Calculated properties

compound, symmetry, system, method, result
CoTa2, "I4/mcm, tetragonal", -, r2SCAN meta-GGA, DOS near EF (about ±0.2 eV) 0.836 states/eV per atom; Hill shear modulus 81.75 GPa; aggregate Young's modulus Y (VRH) 219.9 GPa; C11 359.6 GPa; C12 203.4 GPa; C13 149.7 GPa
Co2RhMgC, "P4/mmm, tetragonal", "(001)-plane biaxial strain: +2.25%, cell clamped out of plane", DFT (PBEsol), DOS near EF (about ±0.2 eV) 0.665 states/eV per atom; spin polarization near the Fermi level -63.38 %; largest single-site spin moment (m_max) 0.545 μ_B; magnetocrystalline anisotropy energy (positive for an easy axis) -0.052 meV atom⁻¹; MAE density (easy axis if positive) -0.703 MJ/m³; μ_orb of the most magnetic element 0.005 μ_B
Cu2NiBa, "R3m, rhombohedral", "(0001) biaxial strain, ε = -2%", HSE06 hybrid DFT, DOS near EF (about ±0.2 eV) 0.382 states/eV per atom; average vF 6.635 10⁵ m/s
MoFe3Nb2, "R-3m, rhombohedral", -, HISS, DOS near EF (about ±0.2 eV) 0.871 states/eV per atom
Li2VF6, P-31m, -, BLYP, DOS near EF (about ±0.2 eV) 0.636 states/eV per atom; spin polarization near the Fermi level 100 %; largest single-site spin moment (m_max) 0.948 μ_B
AlAu, "P2_13, cubic", -, HSE06 hybrid DFT, DOS near EF (about ±0.2 eV) 0.163 states/eV per atom
Sr2Pd2Al, Fdd2, -, DFT-LDA, DOS near EF (about ±0.2 eV) 0.548 states/eV per atom
Ir2NiCuAl6, Amm2, at 10 GPa, WC, DOS near EF (about ±0.2 eV) 0.320 states/eV per atom